Computed values

compound	space group	case	functional	result
tetragonal Au2Sr5O8	I4/mmm	-	r²SCAN	density 7.06 g/cm³; energy above competing phases -32 meV/atom; cohesive energy 4.77 eV/atom
monoclinic Fe2O2BrF	P2_1/m	-	r²SCAN+rVV10	net magnetic moment 0.00 μB/atom
Cs2K4SbP	R-3m	-	r²SCAN+rVV10	theoretical least direct gap 1.74 eV
Ruddlesden-Popper Ni2K3F7	-	-	r²SCAN	theoretical least direct gap 3.37 eV
Cs2CaThO4	Pnnm	-	r²SCAN	formation energy -2.80 eV/atom
rhombohedral Y3CaH6	R-3m	NSP calculation	PBE	volume 14.5 Å³/atom
monoclinic UK2Te3	C2/m	-	PBE	density 4.98 g/cm³; energy above competing phases -97 meV/atom; cohesive energy 3.49 eV/atom
tetragonal NiKF2	P4/mmm	-	r²SCAN+U	largest atomic moment 1.05 μB; magnetisation 0.00 T; lead of parallel spins over the best other order -30 meV per magnetic atom